According to r2SCAN+SOC, Au2 Mg1 Sn1 [Fm-3m] (remark: doubtful: it includes the strain energy of another functional's geometry) has a heat of formation of -0.27 eV/atom. At the SCAN level, the point defect V(Te)⁰ (site 2 of 5) in Mo1 Se3 Te5 W3 [Cm] (24-atom supercell) shows a calculated widest gap in the density of states around EF of 0.455 eV and a calculated HOMO-LUMO energy gap ΔEHL of 0.455 eV. At the GW (G₀W₀@PBE) level, Be1 Mg3 Te4 [P-43m] shows a calculated VBM–CBM gap of 3.51 eV. At the r2SCAN level, Mo1 Zn2 Zr3 [Cmmm] shows a ρ of 7.473 g/cm³, an average nearest-neighbor distance of 2.847 Å, a lattice parameter a of 4.694 Å, a length of lattice vector b of 13.88 Å, a cell length c of 3.414 Å and an average distance d_avg from Zr to the 14 nearest atoms of 3.080 Å. At the HSE12 level, BSe [R-3m] shows a calculated smallest valence-to-conduction band gap at the same k-point of 4.330 eV and a median optical transition energy E_med of 7.576 eV. According to r2SCAN, the (10-10) Ni3 Ti7 surface [P6₃mc] (13.5 Å thick layer) has a surface energy of 2.05 J m⁻². At the PBEsol level, the (0 1 0) Cu5 Zn6 surface [Immm] (9.4 Å thick layer) (remark: doubtful) shows a density of states N(E) averaged over approximately EF ± 0.2 eV of 0.307 states/eV per atom. At the PBEsol+DMFT level, Fe substituting for Mg in wurtzite MgTe [P63mc] (1 in 24) shows a largest local d moment surviving at long times in the paramagnet of 3.870 Bohr magnetons and a max. instantaneous d moment of 3.892 Bohr magnetons. At the N12 level, YAu4Zn3 [R-3m] shows a density of states N(E) averaged over approximately EF ± 0.2 eV of 0.392 states/eV per atom. At the HSE06 level, TaW4N5 [Cm] shows a density of states N(E) averaged over approximately EF ± 0.4 eV of 0.371 states/eV per atom. According to HSE06, Al2 Ba3 Ga1 Ir3 Sr3 [Cm] has a calculated VBM–CBM gap of 0.00 eV. According to PBEsol, the (110) surface of Rh2CoAl3 [P4/mmm] (8.3 Å film) has a net magnetization of 0.04 μ_B/atom.